DFT results

Within DFT (r2SCAN), Ga₅B₃P₈ (space group R3m) is found to have a D_calc of 3.844 g/cc, an average nearest-neighbour interatomic distance of 2.141 Å, a lattice constant a of 3.619 Å, a lattice parameter c of 71.84 Å and an avg. 1NN shell distance (P site) of 2.210 Å.